Simulation summary

At the r2SCAN+rVV10 level, PbLuMn2Te8 (Amm2) shows a contrast of the reflectance between polarisations at 633 nm of 5 points and a redness a* less yellowness b* of 5.0. According to r2SCAN, Sr7Al6HfO18 (R-3) has a density of 4.60 g/cm³ and a cohesive energy of 6.13 eV/atom. At the r2SCAN level, Cd3InGa2As3S3 (Pmm2) shows a net moment of 0.0 μB/atom. According to r2SCAN, AcN (actinium mononitride) (P6_3mc) (remark: without LO-TO splitting) has a top optical phonon of 389 cm-1. According to r2SCAN+rVV10, CdIn3AsSe4 (C222_1) has a calculated band gap of 0.9 eV. At the r2SCAN level, Ba2Ca2Zn3As3F5(0001) (R-3m) shows an ionization energy of 2.3 eV. According to r2SCAN, the (101) surface of FeSb2 (Pnnm) has a work function of 4.7 eV. According to r2SCAN, the (110) facet of Ba4Bi2Cd2O10(O2) (P1) (remark: may be polar) has a surface energy of 0.7 J/m2.